First-principles data

At the DD-PBE0 on HSE06 geometries level, a vacant Al site neighboring Si substituting for Al in alpha-aluminium oxide [R-3c, rhombohedral] (charge +1, spin 3/2, about C3 symmetry, nucleus: Al with 6 O at 1.80 to 2.07 Å, 1.94 Å from the atom with the most spin, mean of 3 alike) (remark: the ground state is unsure) shows a ²⁷Al CQ of 2.69 MHz and an atomic spin population (Voronoi partitioning) of -0.006 electrons.
According to r2SCAN on HSE06 geometries, Ge substituting for N in AlN (aluminium nitride) (charge +2, spin 3/2, about C3v symmetry, nucleus: Al with 4 N at 1.85 to 1.94 Å and 1 Al at 2.61 Å, 4.63 Å from the atom with the most spin, mean of 3 alike) (remark: the sign means little, as η is near 1) has a ²⁷Al CQ of -7.61 MHz.